Computed values

compound	symmetry	functional	result
Li2Te2O5	Pccn	DFT-r2SCAN	electron effective mass for density of states calculations 4.1 m₀; CB effective density of states at 300 K 2.1e+20 cm^-3; splitting between the lowest and second-lowest conduction bands 0.00 eV; m<sub>h</sub> 4.6 m₀; DOS effective mass m*<sub>DOS</sub> (holes) 4.7 m₀; effective valence band density of states (300 K) 2.6e+20 cm^-3
K<sub>3</sub>MnSc<sub>2</sub>S<sub>6</sub>	C2/m	DFT-r2SCAN	electron effective mass for density of states calculations 13 m₀; CB effective density of states at 300 K 1.2e+21 cm^-3; CB1–CB2 separation within the CBM spin channel 1.15 eV; m<sub>h</sub> 8.2 m₀; DOS effective mass m*<sub>DOS</sub> (holes) 10 m₀; effective valence band density of states (300 K) 8.2e+20 cm^-3